DFT results

formula; space group; system; functional; remark; result
Pt-site Os in free-standing 1T-PtSe2 single layer; -; -; HSE06; such values missed their lab check; "charge-state transition level (0/−) referenced to the VBM 1.19 eV; charge-state transition level (0/−) under the CBM 0.79 eV; absolute (0/-1) transition level (vacuum level = 0) -4.94 eV; charge-state transition level (−/2−) referenced to the VBM 2.39 eV; charge-state transition level (−/2−) under the CBM -0.41 eV; absolute (-1/-2) transition level (vacuum level = 0) -3.74 eV"
wurtzite AlN; P63mc; Li on Al's site next to a vacancy of N, in its lowest form at each charge; DD-r2SCAN; not checked against measurements; "charge-state transition level (+/0) referenced to the VBM 2.28 eV; dε(+1/0)/dP, referenced to the VBM -24 meV/GPa; pressure derivative of the (+1/0) level depth below the conduction-band minimum 68 meV/GPa"
monoclinic HfO2; No. 14; Rh interstitial (Rh_{i}), net magnetization 1 μB (q = 0), 0 μB (q = -1); r²SCAN; "one charge is never the lowest (negative U); this method missed its lab check"; "charge-state transition level (0/−) referenced to the VBM 3.15 eV; charge-state transition level (0/−) under the CBM 1.44 eV"
α-quartz SiO2; -; Si-site Ir (Ir_{Si}), total magnetization (μB): 1 for q = -2, 2 for q = -3, metastable minimum for q = -2; HSE06; "the spin is unsure; an unsure charge correction"; "charge-state transition level (2−/3−) referenced to the VBM 6.64 eV; charge-state transition level (2−/3−) under the CBM 1.18 eV"
3C-SiC; No. 216; As interstitial (As_{i}); DD-RSH-CAM; "a lower state may be missing; a less sure level; an unsure finite-size correction; the guest may have taken a host atom's site; this method missed its lab check"; "charge-state transition level (5+/2+) referenced to the VBM 0.93 eV; charge-state transition level (5+/2+) under the CBM 1.52 eV"
monoclinic indium gallium zinc oxide InGaZnO4; No. 10; vacancy-vacancy pair (Va_{O}–Va_{In}), In and O sites in an ordered cation arrangement, the In site with 6 O neighbours (mean distance 2.19 Å), the O site with 3 In + 1 Zn (mean distance 2.12 Å), net moment of 2 μB in charge state +1 and 1 μB in charge state 0; DD-r2SCAN; one charge is never the lowest (negative U); "charge-state transition level (+/0) referenced to the VBM 1.09 eV; charge-state transition level (+/0) under the CBM 2.99 eV"
beta-Si3N4; -; Si-site Au (Au_{Si}), ground-state structure at each charge state q; HSE06; not checked against measurements; "charge-state transition level (2−/3−) referenced to the VBM 3.35 eV; dε(-2/-3)/dP, referenced to the VBM -5 meV/GPa; pressure derivative of the (-2/-3) level depth below the conduction-band minimum 18 meV/GPa"
alpha-Ge; -; Si-N pair (Si_{Ge}–N_{Ge}), net magnetization 0 μB (q = +1), 1 μB (q = 0); DD-r2SCAN; one charge would lose its carrier to a band; "charge-state transition level (+/0) referenced to the VBM -0.01 eV; charge-state transition level (+/0) under the CBM 0.72 eV"
Zr-site S in free-standing 1T-ZrS2 single layer; -; -; HSE06; "the defect holds the carrier little better than the perfect sheet does; the carrier is lower when delocalised; one charge is never the lowest in HSE06 (negative U); such values missed their lab check"; "charge-state transition level (+/0) referenced to the VBM -0.22 eV; charge-state transition level (+/0) under the CBM 2.27 eV; absolute (+1/0) transition level (vacuum level = 0) -7.33 eV"
free-standing monolayer phosphorene with an Al adatom; -; -; r2SCAN+rVV10; such values missed their lab check; "charge-state transition level (+/0) referenced to the VBM 0.54 eV; charge-state transition level (+/0) under the CBM 0.50 eV; absolute (+1/0) transition level (vacuum level = 0) -4.66 eV; charge-state transition level (0/−) referenced to the VBM 1.20 eV; charge-state transition level (0/−) under the CBM -0.17 eV; absolute (0/-1) transition level (vacuum level = 0) -4.00 eV"
t-ZrO2; -; Zr-site Hf (Hf_{Zr}); HSE06; "spin-orbit coupling matters here, and is left out; less sure for a partly filled d or f shell; the carriers may be the host's own; a charge may not be stable; the host's gap may be too narrow"; "charge-state transition level (2+/0) referenced to the VBM 1.40 eV; charge-state transition level (2+/0) under the CBM 4.34 eV"
rutile MgF2; P42/mnm; O on F's site; DD-RSH-CAM; "the host's gap may be too wide; this method missed its lab check"; "charge-state transition level (0/−) referenced to the VBM 8.96 eV; charge-state transition level (0/−) under the CBM 5.25 eV"